We ran PBEsol on a (101) film of HfO2 (about 9 Å thick, with Se for the outermost O) and found that its mean nearest-neighbour distance is 2.268 Å, its z_max − z_min of the atomic positions is 9.041 Å and its substituent–host nearest-neighbor distance in the film is 2.649 Å.
We ran HSE06@PBE on the (10-11) surface of BaAg2S2 (space group P-3m1) (13.5 Å film) and found that its conduction band minimum below the vacuum level is 3.67 eV.
We ran PET-MAD-S 1.6+D3(BJ) (machine-learned potential) on a freestanding sheet of beta-ZrNCl (2 layers) and found that its cleavage energy is 0.27 J m-2.
When the (11-20) surface of SnZnSeTe (space group R3m) (10.2 Å film) is calculated with PBE, the calculated band gap is 1.05 eV.